[PET-OMat-S (machine-learned potential)] tetragonal Ag3ScSr2 (space group P4/mmm) (remark: without LO-TO splitting): highest Γ-point phonon frequency = 155 cm^-1
[PBEsol] orthorhombic Pt2Nb (space group Cmcm) (remark: without LO-TO splitting): highest Γ-point phonon frequency = 208 cm^-1
[r2SCAN] MgCd5Te6 (space group R3) (remark: without LO-TO splitting): highest Γ-point phonon frequency = 241 cm^-1
[MACE-MPA-0 (machine-learned potential)] hexagonal Mo4WC5 (space group P-6m2) (remark: without LO-TO splitting): highest Γ-point phonon frequency = 627 cm^-1
[PBEsol] monoclinic CaGeSe2 (space group Pm) (remark: without LO-TO splitting): highest Γ-point phonon frequency = 212 cm^-1
[PBEsol] tetragonal NbZrAs (space group I4/mmm), -0.8% biaxial strain in the (001) plane (remark: without LO-TO splitting): highest Γ-point phonon frequency = 288 cm^-1
[BEEF-vdW] monoclinic SbNO (space group Cc), +0.5% biaxial strain in the (001) plane (remark: without LO-TO splitting): highest Γ-point phonon frequency = 812 cm^-1
[PBEsol] hexagonal CaBaAs2 (space group P-6m2) (remark: without LO-TO splitting): highest Γ-point phonon frequency = 222 cm^-1